Q: What does RPBE//rev-vdW-DF2 give for CHCHCHCHCHO* → CHCHCCHCHO* + H* on Ru(0001)?
A: The activation barrier from the adsorbed reactant is 0.35 eV.

Task: estimate the RPBE//rev-vdW-DF2 result for HCO* → CH* + O* on Mo(110).
Answer: activation barrier from the adsorbed reactant 0.33 eV